Simulation summary

formula & space group & case & theory & remark & result \\
\hline
TaC & Fm-3m & free-standing [110] NW (diameter 0.79 nm), 14 atoms per unit cell, composition Ta7C7 & RPBE on rescaled r2SCAN geometries & this method missed its lab check on elements' work functions & work function Φ 4.24 eV \\
originally adsorbate-free NiSi(010) (space group setting Pnma, shortest cell edge b) after an uptake of 21.3 O atoms/nm² & - & cell area 1.13 nm² & r2SCAN+rVV10 & a rebuilt layer, which a real surface needn't reach; the starting surface has a lower form & WF 5.49 eV; change in surface work function compared with the surface before modification 0.71 eV \\